Task: estimate the SevenNet-l3i5 (machine-learned potential) result for rhombohedral Cu$_3$CdO$_4$ [R$\bar{3}$m] (remark: without LO-TO splitting).
Answer: top zone-centre optical mode 400 cm⁻¹

Q: What does EAM (force field) give for FeCu3Ni3 [I4mm] (remark: without LO-TO splitting)?
A: The top zone-centre optical mode is 298 cm⁻¹.

Task: estimate the PET-OMat-S (machine-learned potential) result for hexagonal GaZr$_4$SiC$_2$ [P$\bar{6}$m2] (remark: without LO-TO splitting).
Answer: top zone-centre optical mode 554 cm⁻¹

Task: estimate the EAM (force field) result for orthorhombic Ni$_2$Ag$_7$ [Fmmm] (remark: without LO-TO splitting).
Answer: top zone-centre optical mode 182 cm⁻¹

Q: What does GAM give for tetragonal CuTiSiP [P4/nmm] (remark: without LO-TO splitting)?
A: The top zone-centre optical mode is 479 cm⁻¹.

Q: What does PET-OMat-S (machine-learned potential) give for ZrTaMo4 [Cmmm] (remark: without LO-TO splitting)?
A: The top zone-centre optical mode is 251 cm⁻¹.

Task: estimate the PET-OMat-S (machine-learned potential) result for monoclinic Ga$_6$SbN$_2$As$_5$ [Cm] (remark: without LO-TO splitting).
Answer: top zone-centre optical mode 491 cm⁻¹

Task: estimate the DFT (PBEsol) result for orthorhombic NbScO$_4$ [Cmmm] (uniaxially strained by +1.6% along [100]) (remark: without LO-TO splitting).
Answer: top zone-centre optical mode 775 cm⁻¹